Si2H6/hydroxylated β-Ga2O3(010) with terminal and bridging OH coverages of 5.8 and 5.8 nm⁻² respectively, intact molecule, surface coverage 0.73 nm^-2
functional: HSE06-D3//r²SCAN+rVV10
remark: not checked against measurements
adsorption energy (negative if bound): -0.56 eV

HCOOH adsorbed on ethylbenzene-precovered Ru(10-15) (1.8 PhEt/nm²), 1.69 nm² cell, PhEt: ethylbenzene
functional: r²SCAN+rVV10//rev-vdW-DF2
remark: the same calculation in rev-vdW-DF2 missed its lab check on clean surfaces; an adsorbed state may be short-lived
adsorption energy E_ads (negative = bound): -1.48 eV

CH4 on clean anatase TiO2(001), intact molecule, surface coverage 0.78 nm^-2
functional: ωB97M-V//r²SCAN+rVV10
remark: the real surface's reconstruction is left out; the surface is metastable, as it has a lower form
adsorption energy (negative if bound): -0.21 eV

CH3 adsorbed on Si-terminated CoSi2(111) precovered with 1.3 iPr-amd per nm², 1.49 nm² cell, iPr-amd: N,N'-diisopropylacetamidinate
functional: r²SCAN+rVV10//rev-vdW-DF2
remark: the same calculation in rev-vdW-DF2 missed its lab check on clean surfaces
adsorption energy E_ads (negative = bound): -2.20 eV

H2O2 adsorbed on Pt(111)
functional: r²SCAN+rVV10//rev-vdW-DF2
remark: the same calculation in rev-vdW-DF2 missed its lab check; some starts fell apart, so it may be short-lived
adsorption energy E_ads (negative = bound): -0.66 eV
E_form using H2O gas and H2 gas as references: 2.97 eV

AlH(CH3)2 on EtCp-covered Al/Ni-terminated NiAl(110) (3.0 EtCp per nm²), lateral cell area: 1.64 nm²
functional: optB88-vdW//rev-vdW-DF2
remark: the same calculation in rev-vdW-DF2 missed its lab check on clean surfaces
adsorption energy E_ads (negative = bound): -1.28 eV

EtSH adsorbed on Ge(100)-(2×1), with one SH and one H on each dimer, and every SH on the same side of the row, coverage 0.78 per nm², intact
functional: ωB97M-V//r²SCAN+rVV10
remark: not checked against measurements
adsorption energy (negative if bound): -0.45 eV

Ru(CO)5/RuAl(110) with mixed Al/Ru termination
functional: RPBE//rev-vdW-DF2
remark: the same calculation in rev-vdW-DF2 missed its lab check; a pose with a barely broken bond is lower; some starts fell apart, so it may be short-lived
adsorption energy E_ads (negative = bound): -2.15 eV
energy of formation from Ru(s), CH4(g), H2O(g) and H2(g): 8.26 eV

CH4 adsorbed on Ru/Si-terminated CsCl-type RuSi(110) precovered with 8.2 CH3 per nm², lateral cell area: 0.97 nm²
functional: optB88-vdW//rev-vdW-DF2
remark: the same calculation in rev-vdW-DF2 missed its lab check on clean surfaces; the surface itself rearranges
adsorption energy E_ads (negative = bound): -0.19 eV
change in adsorption energy relative to the clean surface (positive = weaker binding): -0.03 eV

SiCl4 adsorbed on the Si-terminated Mo3Si(110) surface pre-covered by 5.9 I nm⁻², lateral cell area: 1.35 nm²
functional: RPBE//rev-vdW-DF2
remark: the same calculation in rev-vdW-DF2 missed its lab check on clean surfaces
adsorption energy E_ads (negative = bound): 0.17 eV
change in adsorption energy relative to the clean surface (positive = weaker binding): -0.13 eV

MeCpH adsorbed on Si-terminated ZrSi2(021) (axes c < a < b), MeCpH: 1-methylcyclopentadiene
functional: r²SCAN+rVV10//rev-vdW-DF2
remark: the same calculation in rev-vdW-DF2 missed its lab check
adsorption energy E_ads (negative = bound): -1.71 eV
E_form using CH4 gas and H2 gas as references: 5.60 eV

adsorbed Rh(CH2CHCH2)(CO)2 on Rh(211) with preadsorbed CO at 7.5 per nm², lateral cell area: 1.07 nm²
functional: RPBE//rev-vdW-DF2
remark: the same calculation in rev-vdW-DF2 missed its lab check on clean surfaces; the layer rearranges into a higher form than its reference, and a lower one may exist
adsorption energy E_ads (negative = bound): 0.87 eV